crystal & space group & system & method & remark & result \\
\hline
Ti$_5$CN$_4$ & Immm & (010) surface plane, 4.3 Å film & PBE & - & nearest-neighbor distance averaged over all atoms 2.061 Å; geometric slab thickness excluding atomic radii 2.327 Å; shortest interatomic distance 2.039 Å \\
Ag$_2$PdSn & Pmn2$_1$ & (100) surface plane, 9.4 Å film & PBEsol & - & nearest-neighbor distance averaged over all atoms 2.793 Å; geometric slab thickness excluding atomic radii 7.262 Å; shortest interatomic distance 2.698 Å \\
TiWNi$_4$ & C2/m & (100) surface plane, 11.6 Å film & PBEsol & - & nearest-neighbor distance averaged over all atoms 2.504 Å; geometric slab thickness excluding atomic radii 10.22 Å; shortest interatomic distance 2.490 Å \\
wurtzite-derived ZnSiN$_2$ & - & (100) surface plane, 7.9 Å film & PBEsol & - & nearest-neighbor distance averaged over all atoms 1.747 Å; geometric slab thickness excluding atomic radii 6.359 Å; shortest interatomic distance 1.646 Å \\
AlN & - & (10-10) surface plane, 10.8 Å film & PBE & - & nearest-neighbor distance averaged over all atoms 1.853 Å; geometric slab thickness excluding atomic radii 8.974 Å; shortest interatomic distance 1.779 Å \\
vacancy-ordered double perovskite Rb2TiCl6 & Fm-3m & (111) surface, 11.4 Å film & PBEsol & - & nearest-neighbor distance averaged over all atoms 2.576 Å; geometric slab thickness excluding atomic radii 8.468 Å; shortest interatomic distance 2.324 Å \\
corundum-type Ti$_2$O$_3$ & - & (0001) surface plane, 7.0 Å film & PBE & - & nearest-neighbor distance averaged over all atoms 1.928 Å; geometric slab thickness excluding atomic radii 5.645 Å; shortest interatomic distance 1.833 Å \\
BiSbSeTe$_2$ & P2/m & 2D sheet, 1 layer & PBE+D3(BJ) & - & nearest-neighbor distance averaged over all atoms 2.997 Å; thickness d from the bottommost to the topmost atom 7.220 Å; a-axis length 4.215 Å; b 7.319 Å \\
CdHgTe$_2$ & P3m1 & (11-20) surface plane, 4.6 Å film & r2SCAN & - & nearest-neighbor distance averaged over all atoms 2.753 Å; geometric slab thickness excluding atomic radii 2.804 Å; shortest interatomic distance 2.746 Å \\
HfPdBi & I4mm & (110) surface plane, 14.3 Å film & PBE & - & nearest-neighbor distance averaged over all atoms 2.837 Å; geometric slab thickness excluding atomic radii 12.29 Å; shortest interatomic distance 2.616 Å \\
Sb$_4$S$_3$Te$_3$ & C2/m & (010) surface plane, 4.1 Å film & PBE & - & nearest-neighbor distance averaged over all atoms 2.571 Å; geometric slab thickness excluding atomic radii 4.552 Å; shortest interatomic distance 2.434 Å \\
LiAg$_2$Cd & Fm-3m & (110) surface plane, 7.0 Å film & PBE & - & nearest-neighbor distance averaged over all atoms 2.777 Å; geometric slab thickness excluding atomic radii 4.850 Å; shortest interatomic distance 2.710 Å \\
Ta2AsP & Imm2 & (100) surface, 10.1 Å film & PBEsol & - & nearest-neighbor distance averaged over all atoms 2.488 Å; geometric slab thickness excluding atomic radii 8.778 Å; shortest interatomic distance 2.358 Å \\
NaYS$_2$ & R-3m & (11-20) surface plane, 8.0 Å film & r2SCAN & - & nearest-neighbor distance averaged over all atoms 2.662 Å; geometric slab thickness excluding atomic radii 6.052 Å; shortest interatomic distance 2.592 Å \\
CoCu & P-6m2 & (11-20) surface, 8.6 Å film & PBEsol & - & nearest-neighbor distance averaged over all atoms 2.367 Å; geometric slab thickness excluding atomic radii 7.371 Å; shortest interatomic distance 2.272 Å \\
ZrSiO$_4$ & F-43m & (110) surface plane, 8.8 Å film & PBEsol & - & nearest-neighbor distance averaged over all atoms 1.672 Å; geometric slab thickness excluding atomic radii 8.691 Å; shortest interatomic distance 1.541 Å \\
CdMnS$_2$ & Pmn2$_1$ & (100) surface plane, 4.1 Å film & PBE & - & nearest-neighbor distance averaged over all atoms 2.376 Å; geometric slab thickness excluding atomic radii 2.450 Å; shortest interatomic distance 2.336 Å \\
Hf$_5$ZrN$_6$ & C2/m & (100) surface plane, 14.5 Å film & PBE & - & nearest-neighbor distance averaged over all atoms 2.220 Å; geometric slab thickness excluding atomic radii 12.78 Å; shortest interatomic distance 2.117 Å \\
FeNiTe$_2$ & P-3m1 & (11-20) surface plane, 7.8 Å film & PBEsol & doubtful & nearest-neighbor distance averaged over all atoms 2.478 Å; geometric slab thickness excluding atomic radii 7.796 Å; shortest interatomic distance 2.467 Å \\
WSeTe & P-3m1 & sheet, 1 layer & rev-vdW-DF2 & - & nearest-neighbor distance averaged over all atoms 2.616 Å; thickness d from the bottommost to the topmost atom 3.512 Å; a-axis length 3.421 Å \\
BiSbS$_3$ & R3m & 2D sheet, 3 layers & PBE+D3(BJ) & - & nearest-neighbor distance averaged over all atoms 2.735 Å; thickness d from the bottommost to the topmost atom 24.89 Å; average layer spacing d$_{avg}$ 9.163 Å \\
chalcopyrite MgSnAs$_2$ & - & (110) surface plane, 4.3 Å film & r2SCAN & - & nearest-neighbor distance averaged over all atoms 2.527 Å; geometric slab thickness excluding atomic radii 2.980 Å; shortest interatomic distance 2.502 Å \\
BaTaSbO$_6$ & P312 & (11-20) surface plane, 5.4 Å film & PBEsol & - & nearest-neighbor distance averaged over all atoms 1.976 Å; geometric slab thickness excluding atomic radii 4.410 Å; shortest interatomic distance 1.797 Å \\
MgSnN$_2$ & P3m1 & (11-20) surface plane, 6.8 Å film & PBEsol & - & nearest-neighbor distance averaged over all atoms 2.010 Å; geometric slab thickness excluding atomic radii 5.265 Å; shortest interatomic distance 1.946 Å \\